Calculated properties

compound, symmetry, method, remark, result
LaSmYMgO5Cl, P21/c, r2SCAN meta-GGA, 4f levels left out, theoretical energy gap 4.4 eV
calcium hafnium oxide Ca2HfO4, No. 61, r2SCAN meta-GGA, -, crystallographic density Dx 5.57 g/cm^3; energy relative to the most stable decomposition products 37 meV per atom; cohesive energy per atom 6.62 eV atom⁻¹